formula, system, functional, remark, result
"atomic N adsorbed on fluorinated β-Ga2O3(010), with 2.9 terminal F and 8.7 bridging F per nm²", coverage 0.73 per nm², rev-vdW-DF2//r2SCAN+rVV10, "not checked against measurements; the surface is metastable, as it has a lower form; a bond of the surface opens", adsorption energy E_ads (negative = exothermic) -1.54 eV; E(adsorbate/surface) − E(surface) − ½E(N₂) 3.61 eV
HF on GaN(0001) with 75% of top Ga sites capped by NH₂ and 25% by NH₃, "coverage 0.95 per nm², intact", RPA+rSE@PBEsol//r2SCAN+rVV10, "not checked against measurements; the slab has an unscreened polarization field; at best metastable, as a reacted form is lower in r2SCAN+rVV10", adsorption energy E_ads (negative = exothermic) -0.42 eV
"CH4 adsorbed on hydroxylated rutile SnO2(110), with 4.7 terminal OH and 4.7 bridging OH per nm²", "coverage 0.78 per nm², intact", RPBE-D3//r2SCAN+rVV10, not checked against measurements; depends on the slab's thickness, adsorption energy E_ads (negative = exothermic) -0.16 eV
Mo(CO)6 adsorbed on Si-terminated tetragonal MoSi2(112), -, RPBE//rev-vdW-DF2, "the same calculation in rev-vdW-DF2 missed its lab check; some starts fell apart, so it may be short-lived", "E_ads (negative if bound) 1.01 eV; ΔEf [Mo(s), CH₄(g), H₂O(g), H₂(g) reference] 12.77 eV"
dicobalt hexacarbonyl tert-butylacetylene adsorbed on amorphous HfO2 with 6.7 OH per nm², "coverage 0.42 per nm², intact", r2SCAN+rVV10, "not checked against measurements; one small patch, and a learned potential made the glass", adsorption energy E_ads (negative = exothermic) -1.21 eV
"Pt(MeCp)Me3 adsorbed on Si(100)-(2×1), with one Cl on each dimer atom", "coverage 0.85 per nm², intact", ωB97M-V//r2SCAN+rVV10, not checked against measurements, adsorption energy E_ads (negative = exothermic) -0.59 eV
"TiCp(OMe)3 adsorbed on hydroxylated α-Al2O3(0001), with 15.3 bridging OH per nm²", "coverage 0.73 per nm², intact", RPBE-D3//r2SCAN+rVV10, not checked against measurements, adsorption energy E_ads (negative = exothermic) -1.08 eV
α-cristobalite SiO₂(101) with 4.9 Si-CH₃ per nm² and adsorbed OH, "coverage 0.61 per nm², intact", HSE06-D3//r2SCAN+rVV10, "not checked against measurements; at best metastable, as a reacted form is lower in r2SCAN+rVV10", adsorption energy E_ads (negative = exothermic) -0.28 eV
SiF4 adsorbed on bare Mo(110), "coverage 0.89 per nm², intact", rev-vdW-DF2, "the same calculation in r2SCAN+rVV10 missed its lab check; at best metastable, as a reacted form is lower in r2SCAN+rVV10", adsorption energy E_ads (negative = exothermic) -0.37 eV
hexafluorobutadiene adsorbed on bare bixbyite In2O3(111), "coverage 0.56 per nm², intact", RPBE-D3//r2SCAN+rVV10, "not checked against measurements; electrons probably enter the slab's conduction band, so it's sensitive to the cell and method; a lower structure may have been missed; a bond of the surface opens", adsorption energy E_ads (negative = exothermic) -2.52 eV
atomic I adsorbed on Ru/Si-terminated CsCl-type RuSi(110) precovered with 2.9 Me-amd per nm², "1.7 nm² cell, Me-amd: N,N'-dimethylacetamidinate", RPBE//rev-vdW-DF2, "the same calculation in rev-vdW-DF2 missed its lab check on clean surfaces; the layer rearranges into a higher form than its reference, and a lower one may exist", E_ads (negative if bound) -1.52 eV
"SiF₄ on Si-terminated RhSi(011) (MnP prototype, axes b < a < c)", -, RPBE//rev-vdW-DF2, the same calculation in rev-vdW-DF2 missed its lab check, "E_ads (negative if bound) 0.10 eV; reaction energy to form it from the gases HF, SiH₄ and H₂ -4.53 eV"
acetic acid adsorbed on bare amorphous InGaZnO4, "coverage 0.86 per nm², intact", r2SCAN+rVV10, "not checked against measurements; one small patch, and a learned potential made the glass; at best metastable, as a reacted form is lower in r2SCAN+rVV10", adsorption energy E_ads (negative = exothermic) -1.77 eV
CO₂ adsorbed on CO-precovered Rh(111) with 9.9 CO per nm², 1.01 nm² cell, optB88-vdW//rev-vdW-DF2, the same calculation in rev-vdW-DF2 missed its lab check on clean surfaces, E_ads (negative if bound) -0.36 eV; shift in adsorption energy vs. the clean surface (positive if weaker) -0.13 eV
W(CO)₆ on unpassivated Cu₂O(111), "coverage 0.81 per nm², intact", RPBE-D3//r2SCAN+rVV10, "not checked against measurements; the surface is metastable, as it has a lower form; a bond of the surface opens", adsorption energy E_ads (negative = exothermic) -0.83 eV
surface-bound Ni(CO)₄ on silicon-terminated NiSi₂(111), -, r2SCAN+rVV10//rev-vdW-DF2, the same calculation in rev-vdW-DF2 missed its lab check, "E_ads (negative if bound) -0.43 eV; ΔEf [Ni(s), CH₄(g), H₂O(g), H₂(g) reference] 8.89 eV"
AlH₂(acetylacetonate) adsorbed on Al/Rh-terminated RhAl(110), acac: acetylacetonate, r2SCAN+rVV10//rev-vdW-DF2, the same calculation in rev-vdW-DF2 missed its lab check, "E_ads (negative if bound) -3.70 eV; ΔEf [Al(s), CH₄(g), H₂O(g), H₂(g) reference] 1.22 eV"
"H2O adsorbed on GaAs(100)-(2×2), ending in As-S pairs", "coverage 0.78 per nm², intact", ωB97M-V//r2SCAN+rVV10, not checked against measurements, adsorption energy E_ads (negative = exothermic) -0.46 eV
Al(CH₃)F₂ on Ru(0001), -, rev-vdW-DF2, "this method missed its lab check; some starts fell apart, so it may be short-lived", "E_ads (negative if bound) -1.41 eV; ΔEf [Al(s), CH₄(g), HF(g), H₂(g) reference] -3.47 eV"
"iPrOH adsorbed on Co(0001), with a full layer of H in fcc hollows", "coverage 1.19 per nm², intact", vdW-DF2, not checked against measurements, adsorption energy E_ads (negative = exothermic) -0.32 eV
octafluorocyclobutane adsorbed on bare W(110), "coverage 0.88 per nm², intact", vdW-DF2, the same calculation in r2SCAN+rVV10 missed its lab check, adsorption energy E_ads (negative = exothermic) -0.32 eV
surface-bound NH₃ on aluminum-terminated RuAl(100), -, r2SCAN+rVV10//rev-vdW-DF2, the same calculation in rev-vdW-DF2 missed its lab check, E_ads (negative if bound) -1.00 eV
"SiMe2(NMe2)2 adsorbed on hydroxylated bixbyite Y2O3(111), with 3.1 bridging OH per nm²", "coverage 0.52 per nm², intact", HSE06-D3//r2SCAN+rVV10, not checked against measurements, adsorption energy E_ads (negative = exothermic) -1.19 eV
CH3C(CH2)CH3 adsorbed on Si-terminated tetragonal WSi2(112), -, optB88-vdW//rev-vdW-DF2, the same calculation in rev-vdW-DF2 missed its lab check, E_ads (negative if bound) -1.26 eV; formation energy w.r.t. CH₄(g) + H₂(g) 2.01 eV
imidazole adsorbed on bare monoclinic WO3(001), "coverage 0.92 per nm², intact", ωB97M-V//r2SCAN+rVV10, -, adsorption energy E_ads (negative = exothermic) -1.69 eV
"Ru(EtCp)2 adsorbed on AlN(0001), with NH2 on three in four of the top Al atoms and NH3 on the rest", "coverage 1.00 per nm², intact", rev-vdW-DF2//r2SCAN+rVV10, not checked against measurements; the slab has an unscreened polarization field, adsorption energy E_ads (negative = exothermic) -0.64 eV
SiI₄ adsorbate on a clean CoSi₂(111) substrate ending in a Si/Co/Si trilayer, "coverage 0.91 per nm², intact", rev-vdW-DF2, "not checked against measurements; at best metastable, as a reacted form is lower in r2SCAN+rVV10", adsorption energy E_ads (negative = exothermic) -1.46 eV
"H₂O₂ on amorphous Si₃N₄ bearing NH₂ and NH at 4.3 and 4.3 per nm², respectively", "coverage 0.86 per nm², intact", RPBE-D3//r2SCAN+rVV10, "not checked against measurements; one small patch, and a learned potential made the glass; the surface is metastable, as it has a lower form", adsorption energy E_ads (negative = exothermic) -0.93 eV
Ni(111) with adsorbed NH₂ and no other surface species or termination layer, "coverage 1.20 per nm², intact", r2SCAN+rVV10, this method missed its lab check, adsorption energy E_ads (negative = exothermic) -2.97 eV
N(CH₃)₃ adsorbed on an aluminum-terminated γ-TiAl(110) slab, -, r2SCAN+rVV10//rev-vdW-DF2, the same calculation in rev-vdW-DF2 missed its lab check; the slab's lower magnetic state isn't used, "E_ads (negative if bound) -1.15 eV; reaction energy to form it from the gases CH₄, NH₃ and H₂ 1.81 eV"
"SiF4 adsorbed on Ge(100)-(2×1), with one H on each dimer atom", "coverage 0.78 per nm², intact", rev-vdW-DF2//r2SCAN+rVV10, not checked against measurements, adsorption energy E_ads (negative = exothermic) -0.19 eV
"NH₃ on Si₀.₅Ge₀.₅(100) where every dimer has OH on its Si atom and H on its Ge atom, these alternating sides along the row", "coverage 0.82 per nm², intact", rev-vdW-DF2//r2SCAN+rVV10, not checked against measurements; one random arrangement of the alloy, adsorption energy E_ads (negative = exothermic) -0.69 eV